Computed values

We ran DFT (r2SCAN) on triclinic indium lead oxide In<sub>7</sub>PbO<sub>12</sub> (#2) (far configuration) (remark: doubtful) and found that its pair interaction energy (negative = attractive) is -0.429 eV.
We ran DFT (r2SCAN) on a substitutional Al impurity at the Sb site (AlSb) in orthorhombic nickel tin antimonide Ni<sub>2</sub>SnSb (#59) (substituted fraction x = 1/8) and found that its ΔE<sub>sub</sub> is -0.10 eV.
When a neutral Ge interstitial (Ge<sub>i</sub>) in orthorhombic La<sub>5</sub>Ge<sub>2</sub>Sb (#69) (cell size N<sub>atoms</sub> = 32) is calculated with hybrid DFT (HSE06), the mean density of states in a window of roughly ±0.4 eV centred on E<sub>F</sub> is 0.750 states/eV per atom.
We ran SevenNet-l3i5 (machine-learned potential) on a neutral H interstitial in Ca3Mg7In4 (P-1) (28-atom cell, from the pure elements) and found that its defect formation enthalpy ΔH<sub>f</sub> is 0.08 eV.
When neutral Ga on the Te site (GaTe) in a sheet of ordered GaTe<sub>0.5</sub>Se<sub>0.5</sub> (supercell size: 32 atoms, reference: pure elements) is calculated with DFT (r2SCAN), the defect formation enthalpy ΔH<sub>f</sub> is 2.45 eV.
We ran DFT (PBEsol) on a substitutional Se impurity at the vanadium site (Se<sub>V</sub>) in orthorhombic calcium vanadium oxide CaV<sub>2</sub>O<sub>5</sub> (#59) (substituted fraction x = 1/8) and found that its a-axis length is 3.601 angstrom, its b-axis lattice constant is 11.42 angstrom, its lattice parameter c is 4.866 angstrom, its average distance from the dopant site to its nearest neighbor is 1.678 angstrom and its ΔV<sub>atom</sub>/V<sub>atom</sub> is 2.269 %.
We ran r2SCAN-L on a neutral Ta-on-Nb antisite in TiTa2NbC4 (P4/mmm) (32-atom cell) and found that its mean density of states in a window of roughly ±0.4 eV centred on E<sub>F</sub> is 0.323 states/eV per atom.
When Gd substituting for In in chalcopyrite CuInSe2 (I-42d) (1 in 8) is calculated with MACE-MPA-0 (machine-learned potential), the ΔE<sub>sub</sub> is -2.17 eV.